First-principles data

We ran GGA-PBEsol on the band of the rock of SiH3 bonded to Ge (2 modes per cell) at the reacting site after the step SiH4(g) → SiH3* + H* (at the two atoms of one dimer (bare Si and bare Ge)) on otherwise H-covered Si(001)-2×1 (2.4 nm² cell) (remark: not checked against measurements; the product may have lower forms) and found that its out-of-plane IR intensity per cell is 0.7 km/mol.
When the band of the symmetric Al-O stretch of OH bonded to two Al (mixed with the skeletal bend at Al bonded to five O; one mode per cell) on amorphous Al2O3 with 7.2 OH per nm² (1.1 nm² cell) is calculated with r2SCAN+rVV10 (remark: not checked against measurements; one small patch, and a learned potential made the glass; less sure, as it couples to atoms that were held), the out-of-plane IR intensity per cell is 11 km/mol.
When the band of the Si-O stretch of OH bonded to Hf and Si (mixed with the motion of the slab's own bonds; one mode per cell) at the reacting site after the step O-H* + HfCl4 → O-HfCl3* + HCl on α-cristobalite SiO2(101) with 4.9 single silanols per nm² (1.6 nm² cell) is calculated with GGA-PBEsol (remark: not checked against measurements; the product may have lower forms; less sure, as it couples to atoms that were held; rough, from few k-points), the IIR per cell (in-plane, x + y) is 450 km/mol.
We ran GGA-PBEsol on the band of the skeletal bend at Hf bonded to seven O (mixed with the Mo-C stretch of C bonded to Mo and O; one mode per cell) at the reacting site after the step Mo(CO)6 → Mo(CO)5* + CO on OH-covered monoclinic HfO2(-111) (2.3 terminal OH nm⁻², 2.3 bridging OH nm⁻²) (cell area 1.3 nm²) (remark: not checked against measurements; the product may have lower forms) and found that its out-of-plane IR intensity per cell is 15 km/mol.
When the band of the torsion of NH2 bonded to N (mixed with the skeletal bend at Mo bonded to four F and two N; one mode per cell) at the reacting site after the step N-MoF5* + N2H4 → N-MoF4(NHNH2)* + HF (earlier: MoF6 binds at N-H and loses F as HF; one surface proton had also moved) on (0001)-oriented β-Si3N4 with 6.0 NH2 and 6.0 NH surface species per nm² (cell area 1.5 nm²) is calculated with rev-vdW-DF2 (remark: not checked against measurements; the product may have lower forms; less sure, as it couples to atoms that were held), the out-of-plane IR intensity per cell is 0.3 km/mol.
When the band of the umbrella of CH3 bonded to N (3 modes per cell) at the reacting site after the step Ge-H* + Hf(NEtMe)4 → Ge-Hf(NEtMe)3* + HNEtMe on Ge(100)-(2×1):H with one H bonded to each Ge of every dimer (cell area 1.3 nm²) is calculated with GGA-PBEsol (remark: not checked against measurements; the product may have lower forms; rough, from few k-points), the IIR per cell (in-plane, x + y) is 90 km/mol.